Task: estimate the MACE-MPA-0 (machine-learned potential) result for Sr2RuNbO6 (I4/m) (remark: without LO-TO splitting).
Answer: ω_max(Γ) 683 1/cm

Task: estimate the optB86b-vdW result for InAlPSb (No. 156).
Answer: formation energy -0.14 eV atom⁻¹

Task: estimate the GFN1-xTB (tight binding) result for a sheet of W2SSe3 (+1.6% uniaxial strain in its plane, at right angles to a shortest lattice vector).
Answer: harmonic average of the effective mass of holes over crystal directions 0.774 m_e, E_strained − E_unstrained 2.550 meV atom⁻¹ and 2D uniaxial stress σ (positive in tension) 1.629 N/m

Task: estimate the r2SCAN+rVV10 result for ZrMoSe3Te (No. 156) (-1.6% (0001) biaxial strain).
Answer: unit-cell parameter a 3.466 Å, lattice constant c 13.59 Å, ρ_calc 6.482 g/cc, mean nearest-neighbor separation 2.643 Å, shortest Te–neighbor distance in the first coordination shell 2.918 Å and maximum distance from Te to its first-shell neighbors 2.918 Å

Task: estimate the vdW-DF-cx result for Sr2PH (No. 156).
Answer: average volume per atom 28.9 A^3/atom

Q: What does r2SCAN give for Rb2PbClF6 (Fm-3m)?
A: The density of electronic states g(E) within roughly 0.2 eV on either side of the Fermi level is 0.888 states/eV per atom.

Task: estimate the PBEsol result for a 2D form of MnFeSSe (in-plane uniaxial ε = +2.4%, ⊥ shortest lattice translation, other dimensions kept constant) (remark: doubtful).
Answer: magnetic moment per atom 0.29 Bohr magnetons per atom

Task: estimate the PBEsol result for AuAg3In4 (No. 156) (under uniaxial strain of +1.6% in the [0001] direction).
Answer: unit-cell parameter a 3.190 Å, lattice constant c 18.41 Å, ρ_calc 10.03 g/cc, mean nearest-neighbor separation 2.890 Å, shortest In–neighbor distance in the first coordination shell 2.881 Å and maximum distance from In to its first-shell neighbors 3.277 Å